DFT results

When Ca3Y3Pd4 (Amm2) is calculated with DFT-r2SCAN, the Im ε$_{inter}$ at ħω = 0.5 eV is 85, the Im ε$_{inter}$ at ħω = 0.75 eV is 49, the Im ε$_{inter}$ at ħω = 1 eV is 39, the Im ε$_{inter}$ at ħω = 1.25 eV is 29, the Im ε$_{inter}$ at ħω = 1.5 eV is 19 and the Im ε$_{inter}$ at ħω = 2 eV is 13.
We ran r2SCAN+rVV10 on AuSn2Te (R-3m) and found that its Im ε$_{inter}$ at ħω = 3 eV is 8.2 and its Im ε$_{inter}$ at ħω = 5 eV is 3.2.